Calculated properties

Cu6GeNbS8 (space group P63mc) (at 300 K) was studied in r2SCAN, where its 50% quantile of the κL-weighted phonon frequency distribution for a 100 nm grain size equals 42 cm-1 and its 90% quantile of the κL-weighted phonon frequency distribution for a 100 nm grain size equals 67 cm-1.

Within r2SCAN, alpha-GaO(OH) (space group Pnma) (at 600 K) is found to have a 50% quantile of the κL-weighted phonon frequency distribution for a 100 nm grain size of 115 cm-1 and a 90% quantile of the κL-weighted phonon frequency distribution for a 100 nm grain size of 325 cm-1.

Cu2AlBS4 (space group #82) (absolute temperature 300 K) was studied in r2SCAN, where its 50% quantile of the κL-weighted phonon frequency distribution for a 100 nm grain size equals 58 cm-1 and its 90% quantile of the κL-weighted phonon frequency distribution for a 100 nm grain size equals 116 cm-1.

strontium pyrovanadate (space group #2) (absolute temperature 600 K) was studied in r2SCAN, where its 50% quantile of the κL-weighted phonon frequency distribution for a 100 nm grain size equals 56 cm-1 and its 90% quantile of the κL-weighted phonon frequency distribution for a 100 nm grain size equals 554 cm-1.

Within r2SCAN+rVV10, Cu3TaTe3Se (space group #160) (absolute temperature 600 K) is found to have a 50% quantile of the κL-weighted phonon frequency distribution for a 100 nm grain size of 38 cm-1 and a 90% quantile of the κL-weighted phonon frequency distribution for a 100 nm grain size of 67 cm-1.

Within r2SCAN+rVV10, KPaAs2 (space group R-3m) (at 600 K) is found to have a 50% quantile of the κL-weighted phonon frequency distribution for a 100 nm grain size of 65 cm-1 and a 90% quantile of the κL-weighted phonon frequency distribution for a 100 nm grain size of 109 cm-1.

A7 phosphorus (space group #166) (absolute temperature 300 K) was studied in r2SCAN+rVV10, where its 50% quantile of the κL-weighted phonon frequency distribution for a 100 nm grain size equals 157 cm-1 and its 90% quantile of the κL-weighted phonon frequency distribution for a 100 nm grain size equals 309 cm-1.

Within r2SCAN, AgCu2PSe4 (space group #121) (absolute temperature 300 K) is found to have a 50% quantile of the κL-weighted phonon frequency distribution for a 100 nm grain size of 41 cm-1 and a 90% quantile of the κL-weighted phonon frequency distribution for a 100 nm grain size of 105 cm-1.

actinium oxide (space group #164) (absolute temperature 300 K) was studied in r2SCAN, where its 50% quantile of the κL-weighted phonon frequency distribution for a 100 nm grain size equals 70 cm-1 and its 90% quantile of the κL-weighted phonon frequency distribution for a 100 nm grain size equals 297 cm-1.

Within r2SCAN, NaPrO2 (space group #141) (absolute temperature 300 K) is found to have a 50% quantile of the κL-weighted phonon frequency distribution for a 100 nm grain size of 80 cm-1 and a 90% quantile of the κL-weighted phonon frequency distribution for a 100 nm grain size of 263 cm-1.

ordered Ba0.75Sr0.25Te (space group #65) (absolute temperature 300 K) was studied in r2SCAN+rVV10, where its 50% quantile of the κL-weighted phonon frequency distribution for a 100 nm grain size equals 53 cm-1 and its 90% quantile of the κL-weighted phonon frequency distribution for a 100 nm grain size equals 85 cm-1.

Within r2SCAN, MoO2-type technetium dioxide (absolute temperature 300 K) is found to have a 50% quantile of the κL-weighted phonon frequency distribution for a 100 nm grain size of 135 cm-1 and a 90% quantile of the κL-weighted phonon frequency distribution for a 100 nm grain size of 274 cm-1.

Within r2SCAN, SnP2N4 (space group #35) (absolute temperature 300 K) is found to have a 50% quantile of the κL-weighted phonon frequency distribution for a 100 nm grain size of 70 cm-1 and a 90% quantile of the κL-weighted phonon frequency distribution for a 100 nm grain size of 367 cm-1.

Within r2SCAN, americium arsenate (space group #88) (absolute temperature 600 K) is found to have a 50% quantile of the κL-weighted phonon frequency distribution for a 100 nm grain size of 61 cm-1 and a 90% quantile of the κL-weighted phonon frequency distribution for a 100 nm grain size of 279 cm-1.

MgAl2Se2S2 (space group #166) (absolute temperature 600 K) was studied in r2SCAN+rVV10, where its 50% quantile of the κL-weighted phonon frequency distribution for a 100 nm grain size equals 86 cm-1 and its 90% quantile of the κL-weighted phonon frequency distribution for a 100 nm grain size equals 140 cm-1.

Within r2SCAN, ErTaO4 (space group P2/c) (at 300 K) is found to have a 50% quantile of the κL-weighted phonon frequency distribution for a 100 nm grain size of 86 cm-1 and a 90% quantile of the κL-weighted phonon frequency distribution for a 100 nm grain size of 368 cm-1.